| crystal | space group | system | method | remark | result |
|---|---|---|---|---|---|
| MgIn2(BO3)2 | P-1 | - | DFT (r2SCAN) | without LO-TO splitting | highest zone-center phonon 1326 cm⁻¹ |
| FeNbO₆Sr₂ | P2₁/c | T/K = 300 | r2SCAN+U | - | lattice thermal conductivity (a) 3.1 W/(m K); lattice thermal conductivity (b) 3.4 W/(m K); lattice thermal conductivity (c) 2.9 W/(m K) |